Computed values

PBEsol on r²SCAN+rVV10 geometries gives an unsupported 6-cation-layer ZrO2 (101) slab cleaved from the tetragonal P42/nmc phase (3.6 × 3.6 × 5.2 Å cell setting, bare surfaces, 2 Zr replaced by Nd in the topmost cation layer and 1 O removed from the slab per 45 Å² cell) (remark: not checked against measurements) a Nd dopant solution energy vs. hexagonal Nd2O3 taken in and monoclinic ZrO2 expelled of -0.898 eV per Nd and a vacuum-level step change ΔΔE_vac (doped minus undoped, dopant side minus opposite side) of -0.28 eV.
PBEsol on r²SCAN+rVV10 geometries predicts that a free-standing (001) slab of monoclinic (P21/c) Hf0.5Zr0.5O2 with 6 cation layers (Hf and Zr on alternating planes, 2×1 lateral cell, bare faces, 2 Nd_Hf + 1 V_O in each 53 Å² cell, dopants in the first subsurface cation plane of the face that had the lower vacuum level prior to doping) (remark: not checked against measurements; the doped film is only metastable; includes a move of the O vacancy to the surface) has a Nd dopant solution energy vs. hexagonal Nd2O3 taken in and monoclinic HfO2 expelled of 0.429 eV per Nd and a doping-induced change in the vacuum-level step (face with the higher undoped vacuum level minus face with the lower) of 1.27 eV.